DFT results

crystal; symmetry; functional; calculated Eg (direct) [eV]
Mg2SSe; Pmmn, no. 59; PBEsol; 1.969
Na2TaNbO6 (sodium tantalum niobium oxide); Imm2, no. 44; DD-r2SCANH; 4.204